Calculated properties

| crystal | system | method | remark | Si–N distance of the forming or breaking bond in the activated complex [Å] | Mo–O distance of the forming or breaking bond in the activated complex [Å] | Si–O distance of the forming or breaking bond in the activated complex [Å] | Mo–N distance of the forming or breaking bond in the activated complex [Å] |
|---|---|---|---|---|---|---|---|
| a-Al2O3 with an OH site density of 7.2 sites/nm² | reaction O-[C3H9Si]* + Mo(NtBu)2(NMe2)2 → O-Mo(NtBu)2(NMe2)* + [C3H9Si]NMe2 (Mo(NtBu)2(NMe2)2 = bis(tert-butylimido)bis(dimethylamido)molybdenum) at a full inhibitor layer of (dimethylamino)trimethylsilane (bound by SiMe3(NMe2) + H* → SiC3H9* + C2H7N; 2.7 per nm²), A = 1.11 nm² per cell | r2SCAN+rVV10 | one patch of a glass that a learned potential made; the slab has a lower form | 2.36 | 2.67 | 1.72 | 2.10 |